Task: estimate the HSE06 result for Ge substituting for Si in YSi2 (space group P6/mmm) (1 in 16) (remark: doubtful: it includes the strain energy of another functional's geometry).
Answer: energy of substitution 0.17 eV

Task: estimate the HSE06 result for the (001) surface of Sr2P (space group Fd-3m) (6.2 Å film) (remark: doubtful: it includes the strain energy of another functional's geometry).
Answer: surface formation energy 0.42 J m⁻²

Q: What does r2SCAN give for Sb at the Si position (SbSi) in tetragonal NpPd2Si2 (space group I4/mmm, #139) (1 of 10 replaced) (remark: not the ground state)?
A: The average DOS within approximately ±0.4 eV of the Fermi level is 0.773 states/eV per atom, the near-EF spin polarization is 29.07 %, the total magnetic moment per cell is 19.53 Bohr magnetons and the largest local spin magnetic moment μ_spin is 3.761 Bohr magnetons.

Q: What does r2SCAN give for a (010) thin film of Au3In5Sn (around 14 Å thick, {110} surface in the parent cubic setting, substitutional Al on the outermost In sites)?
A: The work function φ is 4.42 eV.